Simulation summary

B2 CoFe, +4.5% (110) biaxial strain by PET-OMat-S (machine-learned potential) → energy relative to the unstrained structure 44.14 meV per atom, average in-plane normal stress (+ tensile, − compressive) 12.71 GPa